LAK on r2SCAN geometries run on a-InGaZnO4 obtained at a quenching rate of 270 K ps⁻¹, O atom (bonded to 1 In, 1 Ga and 2 Zn at 1.86 to 2.26 Å), defect-free, melt-quenched sample 8 (remark: such values missed their lab check; a learned potential made the glass) finished: C_Q(¹⁷O) = 1.64 MHz